CCSD(T)//ωB97X-D3(BJ) predicts that gaseous GeMeEt (name: ethyl(methyl)germanium) (remark: not checked against measurements) has an ionisation energy (vertical) of 8.25 eV, an adiabatic ionisation energy of 7.81 eV, an EA_v of 0.48 eV, an adiabatic electron affinity of 0.59 eV and a first VDE of the corresponding monoanion of 0.63 eV.
DFT (PBEsol) gives TiO₂ in the anatase structure with Ti-site substitution of 1 Ge per 16 f.u. (unstressed P4̄m2 structure, a ≤ b in the ideal anatase setting) (remark: the same calculation in PBEsol on the r2SCAN+rVV10 structure missed its lab check) an ε_∞,aa of 6.64, an electronic dielectric constant ε_∞ along b of 6.64 and an optical dielectric constant along the c axis of 6.16.
rev-vdW-DF2//r2SCAN+rVV10 gives the removal of one surface atom as H2O(g) on initially bare bixbyite In₂O₃(111) surface at an adsorbed HBr coverage of 1.7 nm⁻² (surface area of 1.78 nm² per cell) (remark: not checked against measurements; an upper bound) an energy of removal at the most favourable site found, using surface ligands where any are needed of 2.33 eV.
ωB97M-V//ωB97X-D3(BJ) predicts that gaseous IrCp2 (name: bis(cyclopentadienyl)iridium) (remark: not checked against measurements) has an ionisation energy (vertical) of 4.52 eV, an adiabatic ionisation energy of 4.05 eV, an adiabatic electron affinity of 0.38 eV and a first VDE of the corresponding monoanion of 1.31 eV.
DFT (r2SCAN) gives an O atom (bonded to 1 In and 4 Zn; 3.71 Å from the defect) at interstitial H (charge -1; as H on metal; nearest metals Zn at 1.7 Å, Zn at 1.8 Å, In at 2.8 Å, Zn at 2.9 Å and Zn at 3.1 Å) in amorphous oxide of In and Zn in the atomic ratio 1:1 (remark: such values missed their lab check; a learned potential made the glass; usually not the lowest form at this charge) a ¹⁷O QCC (C_Q) of 2.97 MHz and a quadrupole asymmetry parameter η of 0.26.
r2SCAN+rVV10 predicts that the reaction HfCp(NMe2)3 → C11H22HfN3* + H* (by C-H scission; HfCp(NMe2)3 = (cyclopentadienyl)tris(dimethylamido)hafnium) at a full inhibitor layer of pivalic acid (bound by tBuCOOH → C5H9O2* + ½ H2; 3.4 per nm²), less one molecule per cell, on bare copper(111) (A = 1.48 nm² per cell) (remark: an unconfirmed saddle; the inhibitors move aside, over an unknown barrier) has a q_B(reacting Cu, TS) from Bader charge analysis of 0.13 e, a q_B(reacting C, TS) from Bader charge analysis of -0.38 e and a q_B(reacting H, TS) from Bader charge analysis of -0.06 e.
BEEF-vdW on rescaled rev-vdW-DF2 geometries predicts that hydrogen in-diffusion at Pt(111) (θ_H = 14.8 nm⁻² (7 atoms/cell), least-bound adatom, IS: lowest on-surface minimum, FS: lowest subsurface minimum at depth ≤ 2.15 Å, rest of the adlayer still adsorbed) (remark: not checked against measurements) has an E_a (overall, without ZPE) of 0.82 eV.
HSE06 + Boltzmann transport with a constant mean free path gives In5Bi3 (I4/mcm) (r2SCAN structure) (remark: the same calculation in r2SCAN missed its lab check; without dispersion, so weakly bound layers or chains may lie too far apart; a component's sign depends on the scattering that is assumed; may not be converged) an ordinary Hall coefficient for B ∥ a and ω_cτ ≪ 1 at 295 K (R_H < 0 for electrons) of -4.04 ×10⁻¹⁰ m³/C, a normal Hall coefficient at 295 K in a weak magnetic field parallel to c (negative for n-type conduction) of -1.03 ×10⁻¹⁰ m³/C and a low-field ordinary Hall constant at 295 K, averaged over field directions (positive if hole-like) of -3.04 ×10⁻¹⁰ m³/C.
rev-vdW-DF2 predicts that an adlayer of CHC on Al-terminated Al3Ta(110) (1.4 nm² cell) (remark: not checked against measurements; the surface itself rearranges; at best metastable in rev-vdW-DF2; may be far too high, as forms that rebuild the surface were set aside) has an average formation energy per adsorbed species at 8.6 per square nanometre, relative to CH₄ and H₂ in the gas phase of 3.42 eV.
DFT (r2SCAN) gives intact Al–O bond near the amorphous Al₂O₃/amorphous InGa₃Zn₂O₈ interface (0.1 Å into the amorphous InGa3Zn2O8 from interface 1, total charge 0, reaction: among the atoms of Al-O + H2, a step that breaks In-O and H-H and forms In-H, Zn-O and O-H) (remark: one path at one site in one model; not checked against measurements) a reaction energy (negative = exothermic) of 0.92 eV.
ωB97X-D3(BJ) predicts that gaseous Mo(C4H6)⁺ (quartet, cation of: (butadiene)molybdenum) has a net Hirshfeld charge on the Mo atom of 0.85 e, a Hirshfeld charge on the butadiene ligand of 0.15 e, a Hirshfeld spin on Mo of 2.87 and a Hirshfeld spin population on the butadiene ligand of 0.13.
DFT (r2SCAN) predicts that an O atom (bonded to 3 In and 1 Zn; 3.39 Å from the defect) at interstitial H (charge +1; as a hydroxyl; nearest metals In at 2.8 Å, In at 2.8 Å, Ga at 2.8 Å, In at 2.9 Å and Ga at 2.9 Å) in reduced-density amorphous InGaZnO₄ (ρ = 4.75 g cm⁻³) (remark: not checked against measurements; a learned potential made the glass; without the cell's charged background, about 0.2 eV higher per unit of positive charge; with the core hole its sign may differ) has an initial-state ΔBE(O 1s) vs. the O mean in the defect-free film of 0.84 eV and an O 1s BE shift (initial state only, same atom, defective minus pristine) of 0.27 eV.